Computed values

| compound | system | method | remark | net spin on the atom (in its Voronoi cell) [electrons] |
|---|---|---|---|---|
| c-Si | H(i), charge 0, spin 1/2, about D3d symmetry, nucleus: Si with 4 Si at 2.35 to 2.36 Å, 5.69 Å from the atom with the most spin, mean of 6 alike | r2SCAN on HSE06 geometries | this charge is never the stable one; probably depends on the cell's size | 0.012 |